* amorphous In-Ga-Zn oxide (In:Ga:Zn = 1:1:4), O atom (bonded to 4 Zn; 3.07 Å from the defect) at an O vacancy with one H 3.8 Å away (charge -1; as H on metal; the missing O was bonded to 1 In, 1 Ga and 2 Zn; the metals nearest to the vacant site are Zn at 1.6 Å, In at 1.6 Å, Zn at 2.1 Å, Zn at 2.4 Å and Ga at 2.9 Å): DFT-r2SCAN (remark: not checked against measurements; a learned potential made the glass; it may ionize in a larger cell; metals trap two of the electrons, and in HSE06 such forms are almost never as stable as charge +1; without the cell's charged background, about 0.2 eV higher per unit of positive charge; with the core hole its sign may differ) initial-state ΔBE(O 1s) vs. the O mean in the defect-free film -0.26 eV, initial-state O 1s core-level binding energy shift relative to the same atom in the defect-free structure -0.01 eV
* Rh_Mo in Mo3Si(110) (Si-terminated, site depth 1.5 Å): r2SCAN+rVV10 on rescaled rev-vdW-DF2 geometries (remark: the same calculation in rev-vdW-DF2 missed its lab check on pure metals) formation energy of substitutional Rh on the Mo site (referenced to the elemental solids) 0.42 eV, energy of segregation from the corresponding site 4.1 Å deep to this site (negative if favorable) -0.21 eV
* gas-phase ligand exchange between Ta(C2H5)F4 and Zn(C2H5)2 to form Ta(C2H5)2F3 and Zn(C2H5)F: ωB97X-D3(BJ) length of the newly formed Ta–C bond in the first product 2.13 Å, MBO(Ta–C) for the new bond in the first product 1.03, Hirshfeld atomic charge of tantalum in product 1 0.82 e, Zn-F distance (new bond, second product) 1.76 Å, Mayer bond order (MBO) of the newly formed Zn–F bond in the second product 0.79, q(Zn) (Hirshfeld, second product) 0.56 e
* h-BN (monolayer, free-standing), defect: Mn_B: DFT-HSE06 (remark: depends on the cell's size; a hybrid suits the metal reservoir poorly; not checked against measurements) formation energy when neutral (from α-Mn and α-B) 5.32 eV
* cubic Y2O3, point defect Co_Y, Y site with 6 O ligands, mean bond length 2.28 Å, net spin moment 3 μB when the charge is -1 and 2 μB when it is -2, metastable geometry at charge -1: DFT-HSE06 (remark: one vibration describes it poorly; such values missed their lab check) Huang-Rhys parameter for charge state -1, from the relaxed geometry of charge state -2 59, effective harmonic phonon energy of the q = -1 potential energy curve in the -1/-2 configuration coordinate diagram 22 meV, Huang-Rhys parameter for charge state -2, from the relaxed geometry of charge state -1 66, effective harmonic phonon energy of the q = -2 potential energy curve in the -1/-2 configuration coordinate diagram 20 meV
* bare W(110), reaction Pt(MeCp)Me3 → Pt(MeCp)Me2* + Me* (dissociative adsorption), 1.13 nm² cell: rev-vdW-DF2//r2SCAN+rVV10 (remark: r2SCAN+rVV10 missed its lab check on barriers; a barrierless path may exist; a higher saddle may lie on the way; crowded by its periodic images) apparent activation energy (TS relative to the separated reactants) -3.70 eV, ΔE‡_rev 1.43 eV
* hydroxylated (101) face of α-cristobalite SiO2 with 4.9 OH nm⁻² present as single silanols, band of the Si-O stretch of OH bonded to Si (mixed with the bend of OH bonded to Si; motion of the slab's own bonds; the lower in wavenumber of 2 such; 3 modes per cell) at the reacting site before the step O-SiMe3* + [AlMe2(OiPr)]2 → O-Al2Me3(OiPr)2* + SiMe4 (earlier: SiMe3(NMe2) binds at O-H and loses NMe2 as HNMe2), supercell cross-section 1.6 nm²: DFT-PBEsol (remark: not checked against measurements; rough, from few k-points) integrated IR absorption intensity per cell, summed over both in-plane polarisations 320 km/mol
* P6₃mc phase of GaN with 1.39% of its nitrogen atoms replaced by tin (6.1×10²⁰ cm⁻³), neutral dopants in a periodic supercell, undoped r2SCAN lattice parameters, without SOC: LAK on r2SCAN geometries (remark: not checked against measurements) calculated centroid of the lowest minority-spin in-gap impurity band above the VBM 1.38 eV, calculated onset of the lowest minority-spin impurity band in the gap relative to E_VBM 1.34 eV, calculated upper edge of the lowest minority-spin in-gap impurity band above the VBM 1.40 eV, electron filling of the lowest-energy minority-spin impurity band in the bandgap 100 %, Sn character of the lowest minority spin in-gap impurity band 35 %, contribution of the neighbors of Sn to the lowest minority-spin impurity band in the gap 23 %
* a-InGaZnO (In:Ga:Zn = 2:1:2), O atom (bonded to 3 In and 1 Zn at 1.96 to 2.50 Å), sample 7, generated by quenching, no defect introduced: HSE06 on r2SCAN geometries (remark: such values missed their lab check; a learned potential made the glass; the sign means little, as η is near 1) ¹⁷O QCC (C_Q) -1.28 MHz
* V_In near the Al2O3/In-terminated InP(001) interface, d = 0.2 Å from interface 1 on the InP side, upper InP (001) face with cation termination contacting Al2O3, 3×O + 2×P coordination: DFT-HSE06 (remark: one site in one model) M_tot (spin) for charge state 0 1 μB, shortest O-P distance across the vacancy in charge state 0 1.64 Å, max. Hirshfeld spin per atom (P, q = 0) 0.68 μB
* GeO2-on-germanium system with (001) substrate orientation, Ge atom (bonded to 2 O at 1.77 to 1.78 Å and 2 Ge at 2.44 to 2.46 Å; 0.6 Å into the amorphous GeO2 from the interface) in a stack: DFT-HSE06 (remark: one small model of the interface) germanium partial atomic charge (IAO scheme, ground state) 0.93 e
* the reaction Al(Me-amd)Cl2* → AlCl2* + Me-amd* on Al-terminated Ni2Al3(10-11), Me-amd: N,N'-dimethylacetamidinate: harmonic transition-state theory on optB88-vdW//rev-vdW-DF2 (remark: the same calculation in rev-vdW-DF2 missed its lab check on barriers; the barrier may be far too high, as the path may not begin at the reactant's lowest pose) log₁₀ of the forward rate constant k_f (s⁻¹) at 200 °C 7.8, log₁₀ of the forward rate constant k_f (s⁻¹) at 300 °C 9.0, log₁₀ of the forward rate constant k_f (s⁻¹) at 400 °C 9.8, log10 k_b (s⁻¹ per site, unit coverages) at 300 °C 8.7, base-10 logarithm of the reactive sticking coefficient at 300 °C 0.0
* scission of surface-bound CH3NC(CH3)(O)NCH3 into surface-bound CH3NC(CH3)O and CH3N on Cu(111): harmonic transition-state theory on rev-vdW-DF2 (remark: this method missed its lab check on barriers) log₁₀ of the forward rate constant k_f (s⁻¹) at 200 °C 10.4, log₁₀ of the forward rate constant k_f (s⁻¹) at 300 °C 11.0, log₁₀ of the forward rate constant k_f (s⁻¹) at 400 °C 11.4, log10 k_b (s⁻¹ per site, unit coverages) at 300 °C -3.7
* the reaction H2* → 2 H* on Ir(111) precovered with 2.9 PF3 per nm², 1.03 nm² cell: rev-vdW-DF2 (remark: a stray imaginary mode, so a lower structure may lie near; the saddle is mainly another motion than the bond's breaking) stretched H–H distance of the dissociating bond in the transition state 0.77 Å, transition-state imaginary-mode wavenumber with immobile slab atoms, sign dropped 285 1/cm, total net Bader charge of the adsorbed species in the TS geometry 0.02 e, change in forward activation energy on including zero-point energy 0.00 eV
* O vacancy in amorphous In–Ga–Zn–O with a cation ratio In:Ga:Zn of 3:2:1, model 6 (174 atoms/cell): HISS + transition-state theory with r2SCAN prefactors (remark: a learned potential made the glass; not checked against measurements; corrected for the glass's own relaxation) activation energy of diffusion for the defect in the +2 charge state, 100–400 °C 2.03 eV, base-10 logarithm of the diffusivity prefactor D_0 in cm²/s in the +2 charge state, 100–400 °C 0.2
* monoclinic ZrO2 (P21/c), C_O–Nb_Zr, charge 0, spin 1/2, on the O site with 4 Zr at a mean 2.21 Å, about C1 symmetry, nucleus: O with 3 Zr at 2.05 to 2.17 Å, 2.95 Å from the atom with the most spin: DFT-HSE06 (remark: this charge is never the stable one) ¹⁷O HFC principal value A_ii (lowest in magnitude) -3.27 MHz, ¹⁷O A-tensor eigenvalue of intermediate magnitude -3.38 MHz, ¹⁷O A-tensor eigenvalue of largest magnitude -13.5 MHz, core-polarisation term of the isotropic ¹⁷O HFCC 2.61 MHz
* borophosphosilicate glass with three B and two P to 14 Si (modelled as Si28B6P4O75), reaction P=O + HCl → P(Cl)-OH of one molecule with one P=O bond, at one 1.45 Å bond picked as typical, with the attacked P bonded to O at 1.45, O at 1.57, O at 1.57 and O at 1.58 Å, and the double bond's O to 1 P, in the product: r2SCAN+rVV10 (remark: the glass is a bond-switching model) Bader charge on P at the site of attack 3.56 e, AIM charge on the O of the double bond -1.40 e, Bader charge of the chlorine from the molecule -0.55 e, partial charge (Bader) on the transferred H 0.66 e
* (V_O + F) near the interface of polar-oriented GaN with overlying SiO2, interface 2 between GaN (N face, (000-1)) and amorphous SiO2, 1.4 Å into the SiO2: DFT-HSE06 (remark: one site in one model; includes a wider rearrangement of the stack; not checked against measurements) E_B for F relative to F_i 4.2 Å into a-SiO2 (E_F at GaN VBM, E_B > 0 bound) 1.73 eV, binding energy of F relative to an interstitial F 4.2 Å into the amorphous SiO2, E_F at the GaN midgap (positive = bound) 1.73 eV
* AlN(10-10) slab whose top Al atoms each carry one OH and whose top N atoms each carry one H, recoil ejection of Al from the surface, Al bonded to 4 N atoms of the slab and 3.09 Å lower than the highest atom, initial velocity along the outward normal, 0.93 nm² supercell, T = 0 K: r2SCAN molecular dynamics (remark: not checked against measurements; it probably has to squeeze past another atom; a weaker kick sends it skimming sideways, and might free it in the end; from the kinematics of one elastic head-on hit from behind, so not a sputtering threshold) min. He ion impact energy for threshold recoil 54.8 eV, min. Ne ion impact energy for threshold recoil 25.2 eV, min. Ar ion impact energy for threshold recoil 25.6 eV, min. Kr ion impact energy for threshold recoil 33.4 eV, min. Xe ion impact energy for threshold recoil 43.6 eV, electron energy E_e required to produce the threshold recoil in a head-on elastic collision 245 keV
* wurtzite GaN, Sn_Ga–V_N, charge +1, spin 1/2, about C1 symmetry, nucleus: Ga with 4 N at 1.93 to 1.95 Å, 6.51 Å from the atom with the most spin: r2SCAN on HSE06 geometries (remark: the isotropic part lacks core polarization; in a test radical the isotropic part was over 25% off the all-electron value) A_iso(⁶⁹Ga) 56.1 MHz, dipolar hyperfine coupling T(⁶⁹Ga) (A∥ = A_iso + 2T) 2.38 MHz
* baddeleyite-type HfO2, In_Hf–H_i, charge +1, spin 1/2, about C1 symmetry, nucleus: Hf with 7 O at 2.07 to 2.20 Å, 2.07 Å from the atom with the most spin: DFT-HSE06 Voronoi atomic spin population ρ -0.018 electrons, local s-channel spin population (PAW-sphere projection) -0.001 electrons, p contribution to the site's PAW-sphere spin magnetisation -0.001 electrons, atomic d spin population ρ_d (PAW sphere) -0.018 electrons
* a-InGaZnO (In:Ga:Zn = 10:1:1), O atom (neighbours In at 2.04 Å (which has 6 O), In at 2.05 Å (5 O), In at 2.11 Å (6 O)), non-defective cell, melt-quench realization 5, spectrum broadened by 1 eV, photon energies calibrated using the experimental ZnO peak: LAK with a full core hole on r2SCAN geometries (remark: such values missed their lab check; a learned potential made the glass) O K-edge XANES onset energy at σ = 0.25 Mb 531.36 eV, intensity-weighted mean energy of the O K-edge absorption (528–548 eV) 538.45 eV, energy of the 1st of 3 peaks in the oxygen K-edge X-ray absorption spectrum 533.3 eV, energy position of oxygen K-edge XANES peak 2 of 3 537.1 eV, photon energy at the 3rd of 3 O K-edge absorption maxima 539.2 eV
* the reaction Rh(acac)3* → Rh(acac)2* + acac* on Rh(211) precovered with 11.2 B per nm², 1.78 nm² cell, acac: acetylacetonate: r2SCAN+rVV10//rev-vdW-DF2 (remark: the same calculation in rev-vdW-DF2 missed its lab check on clean surfaces' barriers; the energy of spin polarization is rev-vdW-DF2's; DFT didn't follow the whole path; the slab's lower magnetic state isn't used; the clean surface's value is doubtful) transition-state destabilization relative to the clean surface, both energies referenced to the gas (positive = less stable) 0.78 eV
* low-density non-crystalline InGaZnO4 (mass density 4.75 g/cm³), O atom (bonded to 1 In and 2 Ga; 3.90 Å from the defect) at an O vacancy holding one H (charge -1; as H on metal; the missing O was bonded to 2 In, 1 Ga and 1 Zn; nearest metals In at 1.7 Å, Ga at 2.0 Å, In at 2.4 Å, Zn at 2.7 Å and Zn at 3.4 Å): HSE06 on r2SCAN geometries (remark: such values missed their lab check; a learned potential made the glass; it may ionize in a larger cell; metals trap two of the electrons, and in HSE06 such forms are almost never as stable as charge +1) ¹⁷O QCC (C_Q) 5.07 MHz
* Al(acac)3(s), molecular crystal, space group P21/c, Z = 12 in the primitive cell: rev-vdW-DF2 average Al–O bond length 1.898 Å, min. intermol. O-H dist. 2.30 Å, smallest intermolecular C–C separation 3.32 Å, min. intermol. C-H dist. 2.76 Å, min. intermol. Al-C dist. 4.30 Å
* HfZrO4 (Pc), Mg_Hf–Si_Hf, polar orthorhombic phase, Hf and Zr in alternate (001) planes, charge -1, spin 1/2, about C1 symmetry, nucleus: O with 1 Hf at 2.04 Å, 1 Zr at 2.15 Å and 1 O at 2.34 Å, with the most spin: DD-PBE0 on HSE06 geometries (remark: this charge is never the stable one) ¹⁷O Fermi contact term -39.7 MHz, electron–nuclear dipolar coupling constant T for ¹⁷O (A∥ = A_iso + 2T) -113 MHz, nuclear quadrupole coupling constant of ¹⁷O -12.1 MHz, Voronoi atomic spin population ρ 0.727 electrons
* bare Mo(110) surface, band of the in-plane vibration of H bonded to three Mo (mixed with the up-and-down vibration of H bonded to three Mo; the higher in wavenumber of 2 such; one mode per cell) at the reacting site after the step aniline → NHPh* + H* (aniline dissociates at a bond to H), supercell cross-section 1.1 nm²: DFT-PBEsol (remark: such values missed their lab check in r2SCAN+rVV10; the product may have lower forms) harmonic frequency 860 1/cm
* GaF3(01-12) with a single GaF3 unit added, reaction Ga* + 3 F* + 3 HI(g) → GaI3(g) + 3 HF(g) at the added Ga atom (originally bonded to 6 F), 2.01 nm^2 surface supercell: HSE06-D3(BJ)//r2SCAN+rVV10 (remark: r2SCAN+rVV10 missed its lab check on which materials etch) energy of the overall reaction per atom removed 0.43 eV
* second transition state in the aqueous cleavage of the Si-Si bond of SiF3-SiF3 (a cluster model of silicon) by HF2⁻, 3 further explicit waters, etchant at 1 mol/L, associative path; at this point: Si-F forms and 2 H transfers: ωB97M-V/SMD//B3LYP-D4 WBI(Si–Si_leaving) 0.80, IAO-derived charge of the silicon center 1.66 e, IAO charge on the leaving Si 1.53 e, WBI of the forming Si–F bond 0.11
* near-interface Si dangling bond with three C back-bonds at nitrided SiO2 on polar-face 4H-SiC, 0.7 Å into the 4H-SiC from interface 1, the Si face, (0001), of 4H-SiC against nitrided SiO2, total charge 0, reaction: Si• + NH3 → Si-NH2 + H: r2SCAN+rVV10 (remark: one path at one site in one model; the bonds that change differ from those named; not checked against measurements) transition-state energy relative to the isolated neutral dangling bond and gas-phase NH3 0.41 eV, final-state energy relative to the isolated neutral dangling bond and gas-phase NH3 0.11 eV
* gaseous VCl3(NHMe), name: trichloro(methylamido)vanadium: ωB97M-V//ωB97X-D3(BJ) (remark: not checked against measurements; unsure, as CCSD(T) disagrees) adiabatic electron affinity (AEA) 3.19 eV
* amorphous In-Ga oxide (In:Ga = 2:1), In atom (bonded to 7 O at 2.07 to 2.47 Å), defect-free, quenched sample 8: DFT-r2SCAN (remark: such values missed their lab check, which had only other elements; a learned potential made the glass; the sign means little, as η is near 1) ¹¹⁵In quadrupolar coupling constant C_Q -248 MHz, η (EFG) 0.91